With r2SCAN+rVV10, we obtain for CO2 adsorbed on a freestanding MoS2 monolayer with one S vacancy per 16 top-layer S sites (adsorbed as the whole molecule, 0.72 per square nanometre) an E_def,surf of 0.00 eV, an E_def(adsorbate) of 0.00 eV, an interaction energy of the strained adsorbate and surface in the distortion/interaction analysis of -0.21 eV, a ΔE_c,nl on adsorption (nonlocal dispersion term) of -0.14 eV, a change in zero-point vibrational energy on adsorption of 0.01 eV and a highest harmonic wavenumber of the adsorbate of 2403 cm⁻¹. Calculations on a surface Si atom (bonded to 4 Si, and to O of the adsorbate; 0.2 Å above the adsorbate-free surface's top heavy atom) beside intact adsorbed acetylacetone (enol) on unpassivated Si(111) surface in the 2×2 adatom–rest-atom structure (adsorption density 0.65 nm⁻²) with r2SCAN ΔSCF on r2SCAN+rVV10 geometries (remark: the real surface's full reconstruction is left out; at best metastable, as a reacted form is lower) yield a Si 2p3/2 BE (vs. E_vac of the adsorbate-free surface, one-point calibration to experiment) of 105.05 eV, a Si 2p3/2 binding energy shift relative to the substrate peak of 0.97 eV, a Si 2p3/2 XPS shift due to initial-state effects, measured from the substrate's own peak of 0.97 eV and a final-state (screening) contribution to the Si 2p3/2 binding energy shift from the substrate line of 0.00 eV. Calculations on an N atom (in C6H8N, which has no bond to the surface; bonded to 3 H and C; donating 3 H bonds to O) of reacted aniline (turned into C6H8N (with H from the slab, with no bond to the surface)) on GaN(0001) with three OH and one H2O per four outermost Ga atoms, one on each (adsorption density 0.95 nm⁻²) with HSE06 ΔSCF on r2SCAN+rVV10 geometries (remark: its lab check passed, but had no case like this; the slab has an unscreened polarization field; the surface is metastable, as it has a lower form; the slab's own field lowers the top's lines by roughly 0.2 eV against the substrate's; other products may be lower) yield a N 1s BE (vs. E_vac of the adsorbate-free surface, one-point calibration to experiment) of 405.64 eV and a N 1s binding energy shift relative to the substrate peak of 3.28 eV. With r²SCAN, we obtain for Ce on Zr's site in HfZrO4 (Cmmm) (remark: this charge state isn't settled) a nearest-neighbour Ce–O distance, charge state +1 of 2.16 Å and a Δr(Ce) from the lattice site, q = +1 of 0.18 Å. With r2SCAN+rVV10, we obtain for the reaction P-O + H2S → P-SH + H-O of one molecule with one P-O bond in phosphosilicate glass with one P to eight Si (modelled as Si32P4O74) (at one 1.55 Å bond picked as typical, with the attacked P bonded to 4 O, and the leaving O to 1 P and 1 Si at an angle of 152° to the bond, with the molecule beside it, before it reacts) (remark: the glass is a bond-switching model) a Bader charge on the attacked P atom of 3.79 e, a net atomic charge of the leaving O from Bader analysis of -1.61 e, a Bader charge of the molecule-derived S of -0.04 e and a net atomic charge of the transferred H from Bader analysis of 0.10 e. Calculations on an added Y atom (bonded to 7 O at 2.16 to 2.69 Å; 2.9 Å into the orthorhombic Hf0.5Zr0.5O2 from the electrode's outer plane that the polarization points towards) at Y on Hf's site (2.9 Å into the orthorhombic Hf0.5Zr0.5O2 from the electrode's outer plane that the polarization points towards) in a stack of orthorhombic Hf0.5Zr0.5O2 between TiN(111) electrodes with 5.6 more O per nm² with r2SCAN ΔSCF (remark: atoms' shifts narrowly missed their lab check; one small model of the interface; the oxide has a head-to-head domain wall; a final state screened by an electron from the metal, up to 1 eV under the poorly screened one; the oxide's binding energies are probably too high) yield an Y 3d chemical shift with respect to YF3 vapour (solid's binding energy from the Fermi level, vapour's from the vacuum level) of -8.15 eV. With DD-RSH-CAM, we obtain for interstitial Ru in Zn3MgSe4 (P-43m, cubic) (alloy with ordered site occupancies) a nearest-neighbour Ru–Se distance, charge state +2 of 2.68 Å, a nearest-neighbour Ru–Zn distance, charge state +1 of 2.66 Å and a nearest-neighbour Ru–Zn distance, charge state 0 of 2.58 Å. Calculations on Cr migration by the vacancy mechanism in Nb2N (P-31m) (on Nb's site, paired with a vacancy of Nb) with RPBE on r2SCAN geometries (remark: not checked against measurements) yield a vacancy–solute binding energy, positive for attraction of 0.27 eV. Calculations on the reaction Ru(PhEt)(chd)* → Ru(chd)* + PhEt* on Ru(0001) precovered with 7.5 CO per nm² (1.59 nm² cell, PhEt: ethylbenzene, chd: 1,3-cyclohexadiene) with harmonic transition-state theory on r2SCAN+rVV10//rev-vdW-DF2 (remark: the same calculation in rev-vdW-DF2 missed its lab check on clean surfaces' barriers; any barrier to entering the layer is left out; DFT didn't follow the whole path; the saddle is mainly another motion than the bond's breaking; may be too fast, as any rise to the separated fragments isn't counted) yield a log₁₀ of the reaction probability per gas-surface collision at 300 °C, without blocking by the layer of 0.0. Calculations on Zr on La's site in hexagonal La2O3 (P-3m1) (charge 0, spin 1/2, about Cs symmetry, nucleus: La with 7 O at 2.37 to 2.95 Å, 3.57 Å from the atom with the most spin, mean of 2 alike) with DD-PBE0 on HSE06 geometries (remark: this charge is never the stable one) yield a Voronoi spin population of the atom of 0.066 electrons. Calculations on an O atom (of a hydroxyl; neighbours Ga at 1.98 Å (which has 5 O), Zn at 2.08 Å (5 O), Zn at 2.25 Å (5 O); H at 0.983 Å; 0.98 Å from the defect) at interstitial H (charge +1; as a hydroxyl; nearest metals Zn at 2.5 Å, Ga at 2.5 Å, Zn at 2.5 Å, Zn at 2.6 Å and Ga at 2.8 Å) in amorphous Ga-Zn mixed oxide with a molar Ga-to-Zn ratio of 1:1 with LAK on r2SCAN geometries (remark: such values missed their lab check; a learned potential made the glass; includes a lasting rearrangement of the glass) yield a ¹⁷O quadrupole coupling C_Q (eQV_zz/h) of -5.34 MHz and an EFG asymmetry parameter η of 0.63. With r2SCAN+rVV10, we obtain for the polar Pca2₁ phase of Hf0.5Zr0.5O2 with 12.5 cat.% La and 6.25 cat.% Mo (zero pressure, one Hf13Zr13La4Mo2O64 SQS) a V/N_cation of 35.18 Å3 and an average anion off-centring along the polar direction, relative to the fluorite sites of 0.247 Å. Calculations on interstitial N in 4H-SiC (spin-polarized, total moment 1 μB at charge state 0 and 0 μB at charge state -1, not the lowest-energy structure but a metastable one at charge state 0) with HSE (remark: the carrier moves to other atoms on the way, and a lower barrier may exist; the carrier changes its orbital on the way; such barriers missed their lab check, and real ones can be far lower) yield a hole capture barrier E_b (classical, CCD, initial charge state q = -1) of 0.60 eV and a Marcus barrier height for hole trapping at the defect with charge -1 of 0.06 eV. With r2SCAN+rVV10//rev-vdW-DF2, we obtain for solid Ni(C9H21Si2)2 (C9H21Si2 has SMILES C[Si](C)(C)C=C[CH-][Si](C)(C)C) (disordered molecular crystal modeled as ordered, space group P21/c, 4 formula units in the primitive cell) (remark: the same calculation in rev-vdW-DF2 missed its lab check on differences between like compounds) an electronic sublimation energy (no vibrational corrections) of 125.0 kJ/mol and a Δ_subH at 298 K (approximated by static Δ_subE − 2RT) of 120.1 kJ/mol. With rev-vdW-DF2, we obtain for the band of the Si-O stretch of OH bonded to Si (mixed with the motion of the slab's own bonds; the lower in wavenumber of 2 such; 2 modes per cell) at the reacting site before the step O-HfCl3* + O → O-HfOCl2* + Cl (earlier: HfCl4 binds at O-H and loses Cl as HCl) on α-cristobalite SiO2(101) with 4.9 single silanols per nm² (1.6 nm² cell) (remark: such values missed their lab check in r2SCAN+rVV10) an intensity-weighted band center in the harmonic approximation of 892 cm⁻¹. With r2SCAN+rVV10, we obtain for fluorinated m-ZrO2 (001) surface, bridging F density 7.5 nm⁻², following replacement of 2.8 O nm⁻² at 2 F per O (periodic surface cell, 1.07 nm² in area) (remark: a rebuilt layer, which a real surface needn't reach; from a provisional projection) an ICOHP before modification, averaged over the intact back bonds to the F and O neighbors of surface Zr that goes on to bind 1 added F of -3.78 eV and an avg. ICOHP of intact Zr–F/Zr–O back bonds, after modification, surface Zr with 1 added F of -4.05 eV.